lone Hf atom on a substrate-free pristine GaS single layer by HSE06+rVV10 on r2SCAN+rVV10 geometries (remark: the same calculation in r2SCAN+rVV10 missed its lab check; may not be converged; a lower state that displaces an atom of the sheet isn't counted) → binding energy (at its deepest site, against the free atom, positive if bound) 2.79 eV
single Cr atom on unsupported 1H-phase MoSe2 monolayer with a Mo vacancy and three of the Se atoms bonded to it also missing, cut from the upper face by RPBE on r2SCAN+rVV10 geometries (remark: the same calculation in r2SCAN+rVV10 missed its lab check) → binding energy (at its deepest site, against the free atom, positive if bound) 3.88 eV, energy relative to the free atom (at the transition state for passing through) -2.72 eV, energy relative to an adatom on the pristine sheet (at its deepest site) -3.24 eV, energy relative to an adatom on the pristine sheet (at the transition state for passing through) -2.07 eV
Li adatom on porous free-standing graphene lacking one six-atom ring, the 6 dangling-bond edge atoms each capped by one H by r2SCAN+rVV10 (remark: this method missed its lab check; a site away from the opening is lower) → binding energy (at its deepest site, against the free atom, positive if bound) 1.22 eV, energy relative to bulk Li (at its deepest site) 0.40 eV, energy relative to an adatom on the pristine sheet (at its deepest site) 0.16 eV
one Al atom on free-standing monolayer h-BN with a six-atom hole (one ring) whose 6 rim atoms each carry one H by rev-vdW-DF2 on r2SCAN+rVV10 geometries (remark: the same calculation in r2SCAN+rVV10 missed its lab check) → binding energy (at its deepest site, against the free atom, positive if bound) 0.65 eV, energy relative to the free atom (at the transition state for passing through) 0.40 eV, energy relative to an adatom on the pristine sheet (at its deepest site) -0.33 eV, energy relative to an adatom on the pristine sheet (at the transition state for passing through) 0.72 eV
single Na atom on freestanding graphene with a divacancy reconstructed into three pentagons and three heptagons by RPBE on r2SCAN+rVV10 geometries (remark: the same calculation in r2SCAN+rVV10 missed its lab check) → binding energy (at its deepest site, against the free atom, positive if bound) 1.64 eV, energy relative to the free atom (at the transition state for passing through) 7.90 eV, energy relative to an adatom on the pristine sheet (at its deepest site) -1.20 eV, energy relative to an adatom on the pristine sheet (at the transition state for passing through) 8.34 eV
single Pt atom on freestanding monolayer 1H-WSe2 with one W and its six coordinating Se atoms removed by rev-vdW-DF2 on r2SCAN+rVV10 geometries (remark: the same calculation in r2SCAN+rVV10 missed its lab check; the empty opening is metastable) → binding energy (at its deepest site, against the free atom, positive if bound) 7.49 eV, energy relative to an adatom on the pristine sheet (at its deepest site) -4.82 eV
Cu (space group Fm-3m, #225), pair of substitutional W and P atoms on the Cu sublattice, 108-site supercell, pair separation 2.44 Å, lattice-site separation 2.53 Å, 4 common host neighbors by RPBE on rescaled r2SCAN geometries (remark: the same calculation in r2SCAN missed its lab check on indium's pairs in Cu and Ag) → binding energy (positive if they attract) 0.412 eV
single Ag atom on free-standing ML 1H-WS2 with a pair of nearest-neighbour vacant S columns by RPBE on r2SCAN+rVV10 geometries (remark: the same calculation in r2SCAN+rVV10 missed its lab check) → binding energy (at its deepest site, against the free atom, positive if bound) 1.56 eV, energy relative to the free atom (at the transition state for passing through) 2.39 eV, energy relative to an adatom on the pristine sheet (at its deepest site) -1.53 eV, energy relative to an adatom on the pristine sheet (at the transition state for passing through) 2.42 eV
single Hf atom on freestanding graphene with a divacancy reconstructed into three pentagons and three heptagons by r2SCAN+rVV10 (remark: this method missed its lab check) → binding energy (at its deepest site, against the free atom, positive if bound) 4.05 eV, energy relative to the free atom (at the transition state for passing through) -0.58 eV, energy relative to bulk Hf (at its deepest site) 2.64 eV, energy relative to bulk Hf (at the transition state for passing through) 6.11 eV, energy relative to an adatom on the pristine sheet (at its deepest site) -2.41 eV, energy relative to an adatom on the pristine sheet (at the transition state for passing through) 1.06 eV
single V adatom on a free-standing pristine 1T-HfSe2 monolayer by RPBE on r2SCAN+rVV10 geometries (remark: the same calculation in r2SCAN+rVV10 missed its lab check; may not be converged) → binding energy (at its deepest site, against the free atom, positive if bound) 3.00 eV, energy relative to the free atom (at the transition state for passing through) -1.07 eV
single In adatom on a free-standing pristine 1T-SnS2 monolayer by HSE06+rVV10 on r2SCAN+rVV10 geometries (remark: the same calculation in r2SCAN+rVV10 missed its lab check) → binding energy (at its deepest site, against the free atom, positive if bound) 2.42 eV
CuAl2 (space group I4/mcm, #140), pair of substitutional titanium (replacing aluminum) and interstitial hydrogen atoms, θ phase structure, 96-site supercell, 3.87 Å apart, sharing 1 host neighbour, H beside 2 Al by PBEsol on rescaled r2SCAN geometries (remark: not checked against measurements; the interaction reaches far, so further shells and periodic images may matter) → binding energy (positive if they attract) 0.114 eV
single Ir atom on suspended 1H-MoS2 monolayer with a 21.8° 5-7 tilt grain boundary having Mo-Mo bonds by r2SCAN+rVV10 (remark: this method missed its lab check) → binding energy (at its deepest site, against the free atom, positive if bound) 6.42 eV, energy relative to the free atom (at the transition state for passing through) -5.23 eV, energy relative to bulk Ir (at its deepest site) 1.16 eV, energy relative to bulk Ir (at the transition state for passing through) 2.36 eV, energy relative to an adatom on the pristine sheet (at its deepest site) -3.22 eV, energy relative to an adatom on the pristine sheet (at the transition state for passing through) -2.03 eV
single Ti atom on freestanding graphene containing a 21.8° tilt grain boundary composed of 5-7 rings by RPBE on r2SCAN+rVV10 geometries (remark: the same calculation in r2SCAN+rVV10 missed its lab check) → binding energy (at its deepest site, against the free atom, positive if bound) 2.15 eV, energy relative to the free atom (at the transition state for passing through) 1.88 eV, energy relative to an adatom on the pristine sheet (at its deepest site) -1.02 eV, energy relative to an adatom on the pristine sheet (at the transition state for passing through) 3.01 eV
single Ni atom on freestanding graphene with a four-atom vacancy (one C atom and its three neighbours missing) by r2SCAN+rVV10 (remark: this method missed its lab check) → binding energy (at its deepest site, against the free atom, positive if bound) 4.48 eV, energy relative to bulk Ni (at its deepest site) 0.37 eV, energy relative to an adatom on the pristine sheet (at its deepest site) -3.29 eV
Zr adatom on free-standing N-doped monovacancy graphene, with the 3 atoms around the C vacancy replaced by N by r2SCAN+rVV10 (remark: this method missed its lab check) → binding energy (at its deepest site, against the free atom, positive if bound) 6.22 eV, energy relative to the free atom (at the transition state for passing through) -4.22 eV, energy relative to bulk Zr (at its deepest site) -0.27 eV, energy relative to bulk Zr (at the transition state for passing through) 1.73 eV, energy relative to an adatom on the pristine sheet (at its deepest site) -4.36 eV, energy relative to an adatom on the pristine sheet (at the transition state for passing through) -2.36 eV
one Cu atom on free-standing monolayer 1H-WSe2 with a vacancy of one W and all its six Se neighbours by RPBE on r2SCAN+rVV10 geometries (remark: the same calculation in r2SCAN+rVV10 missed its lab check; the empty opening is metastable) → binding energy (at its deepest site, against the free atom, positive if bound) 3.73 eV, energy relative to an adatom on the pristine sheet (at its deepest site) -3.28 eV
Mo (space group Im-3m, #229), F_Mo–O_i pair (with F off-center), supercell of 108 sites, d(F–O) = 2.87 Å, no host neighbors in common, CN(F–Mo) = 5, CN(O–Mo) = 4 by DFT-r2SCAN (remark: not checked against measurements; may include binding to the vacancy beside F; the interaction reaches far, so further shells and periodic images may matter) → binding energy (positive if they attract) 1.301 eV
one Pb atom on a defect-free, freestanding hexagonal SiO2 bilayer by RPBE on r2SCAN+rVV10 geometries (remark: the same calculation in r2SCAN+rVV10 missed its lab check) → binding energy (at its deepest site, against the free atom, positive if bound) -0.07 eV, energy relative to the free atom (at the transition state for passing through) 2.78 eV
Rh (space group Fm-3m, #225), substitutional Al-Al pair on Rh sites, 108-site supercell, pair separation 4.66 Å, lattice-site separation 4.66 Å, 2 common host neighbors by PBEsol on rescaled r2SCAN geometries (remark: the same calculation in r2SCAN missed its lab check on indium's pairs in Cu and Ag) → binding energy (positive if they attract) -0.022 eV
one Ni atom on free-standing monolayer h-BN with a single N vacancy by HSE06+rVV10 on r2SCAN+rVV10 geometries (remark: the same calculation in r2SCAN+rVV10 missed its lab check) → binding energy (at its deepest site, against the free atom, positive if bound) 4.08 eV, energy relative to the free atom (at the transition state for passing through) -1.31 eV, energy relative to an adatom on the pristine sheet (at its deepest site) -3.85 eV, energy relative to an adatom on the pristine sheet (at the transition state for passing through) -1.08 eV
one Mn atom adsorbed on 4% biaxially tensile-strained free-standing pristine graphene by rev-vdW-DF2 on r2SCAN+rVV10 geometries (remark: the same calculation in r2SCAN+rVV10 missed its lab check; may not be converged) → binding energy (at its deepest site, against the free atom, positive if bound) 0.46 eV, energy relative to the free atom (at the transition state for passing through) 4.66 eV
isolated B atom on a suspended pristine bilayer of hexagonal SiO2 by HSE06-D3(BJ) on r2SCAN+rVV10 geometries (remark: barely checked against measurements) → binding energy (at its deepest site, against the free atom, positive if bound) 0.37 eV
one Mo atom on free-standing monolayer 1H-MoS2 with two neighbouring S vacancies in the upper face by rev-vdW-DF2 on r2SCAN+rVV10 geometries (remark: the same calculation in r2SCAN+rVV10 missed its lab check) → binding energy (at its deepest site, against the free atom, positive if bound) 4.82 eV, energy relative to the free atom (at the transition state for passing through) -2.08 eV, energy relative to an adatom on the pristine sheet (at its deepest site) -3.11 eV, energy relative to an adatom on the pristine sheet (at the transition state for passing through) -0.37 eV